Simulation summary

Within DFT (PBEsol), the Be_{i}× defect in Zn3Be2SSe4 in I-4m2, tetragonal (pure-element reservoirs, 50-atom supercell) is found to have a defect formation energy of 3.17 eV.